First-principles data

orthorhombic Zr₂CrHf₂Mn (Cmcm, no. 63), on the lattice of Zr2CrTi2Mn; PET-OMat-S (machine-learned potential); bulk modulus: 177 GPa
tetragonal Ti₄CoAu (P4/mmm, no. 123); SevenNet-0 (machine-learned potential); bulk modulus: 153 GPa
cubic CaIn₂O₄ (calcium indate) (Fd3̄m, no. 227); r²SCAN; bulk modulus: 136 GPa
orthorhombic V₁₁Co (Immm, no. 71); MEAM (force field); bulk modulus: 158 GPa
monoclinic Na₂ScBiSe₂S₂ (P2/m, no. 10); PET-MAD-S 1.6 (machine-learned potential); bulk modulus: 42 GPa
Zn4O3Se (I-42m), on the lattice of Zn4O3S; PBEsol; bulk modulus: 138 GPa
rhombohedral RhBO₃ (R3̄c, no. 167); PBEsol; bulk modulus: 234 GPa
tetragonal BaYTi₂O₆ (P4/mmm, no. 123); MACE-MPA-0 (machine-learned potential); bulk modulus: 177 GPa
orthorhombic Mn₃Al₂Si (Cmmm, no. 65); HSE06 (remark: doubtful); bulk modulus: 77 GPa
Ga3AlBAs5 (R3m), on the lattice of Ga3AlBP5; PBEsol; bulk modulus: 127 GPa
orthorhombic CoPt (Amm2, no. 38); PET-OMat-S (machine-learned potential); bulk modulus: 195 GPa
Pt2GaSn (Fdd2); MACE-MPA-0 (machine-learned potential); bulk modulus: 108 GPa
rhombohedral Pb₃CdS₂Se₂ (R3̄m, no. 166); MACE-MPA-0 (machine-learned potential); bulk modulus: 51 GPa
rhombohedral Sc₄RuPd₂Zn (R3̄m, no. 166); PBEsol; bulk modulus: 118 GPa
hexagonal BaAu₃Cu₂ (P6/mmm, no. 191), on the lattice of BaPt3Cu2; r²SCAN; bulk modulus: 150 GPa
tetragonal Nb₂Ir₂GaBi (I4̄2d, no. 122), on the lattice of Nb2Co2GaBi; HSE12s; bulk modulus: 358 GPa